With r²SCAN+SOC, we obtain for Sr2Hg4AlInSi2 in C2 a formation energy per atom of -0.34 eV per atom.
Calculations on Mg4SeTe3 in R3m, #160 (-2.4% biaxial strain in the (0001) plane) with DFT-PBEsol yield a lowest optical phonon frequency at Γ (imaginary shown as negative) of 26.11 cm⁻¹, a mean clamped-ion dielectric constant of 5.498, an orientationally averaged refractive index in the long-wavelength limit of 2.345 and a Δn (ne − no) of 0.008.
With DFT-PBEsol, we obtain for C2SiTi in P-4m2, #115 (+1% uniaxial strain along [001]) a cell volume per atom of 11.6 Å³ per atom.
Calculations on AlCdCuSe3 in Cm, #8 with DFT (LDA) yield a theoretical band-gap energy of 0.27 eV.
Calculations on CN2O2Y2 in P-3m1, #164 with optB88-vdW yield a theoretical direct gap Eg,dir of 3.987 eV.
With hybrid DFT (HSE06), we obtain for Al4SbAs3 in Pm-3m a bulk modulus B0 of 85 GPa.
Calculations on CdPt in P4/nmm, #129 with HISS+SOC yield a DOS near EF (about ±0.2 eV) of 0.341 states/eV per atom.
With DFT-PBEsol, we obtain for O4PbZr in I-4m2, #119 a shear modulus (VRH average) of 23.68 GPa, a Young's modulus (Voigt–Reuss–Hill average) of 67.49 GPa, an elastic constant C11 of 243.0 GPa, an elastic constant C12 of 90.33 GPa and an elastic constant C13 of 123.1 GPa.
Calculations on β-Ga2O3 in C2/m, #12 (+1% biaxial strain in the (001) plane) with DFT (r2SCAN) yield a strain energy of 2.333 meV/atom and a mean in-plane stress σ∥ (positive = tensile) of 3.550 GPa.
With DFT (r2SCAN), we obtain for Co4Pt in Immm, #71 (on the lattice of Co4Ni) (remark: without LO-TO splitting) a top zone-centre optical mode of 309 cm⁻¹.
With r²SCAN-L, we obtain for PdSb2Sn in Cmmm, #65 a cell volume per atom of 25.0 Å³ per atom.
Calculations on AsCuGaZn4 in P4/mmm, #123 with r²SCAN+SOC yield a formation energy per atom of 0.04 eV per atom.
With r²SCAN+SOC, we obtain for AgLa2Mg in Fm-3m, #225 a cell volume per atom of 29.7 Å³ per atom.
With MGGAC, we obtain for GeSr2 in Fm-3m, #225 (-1.5% uniaxial strain along [111]) a theoretical band-gap energy of 0.75 eV.
Calculations on CdP2Sr2 in Cmc21, #36 with DFT-PBEsol yield a cell volume per atom of 26.1 Å³ per atom.
With PET-OMAD-S (machine-learned potential), we obtain for In7NP6 in I-4m2, #119 a cell volume per atom of 23.7 Å³ per atom.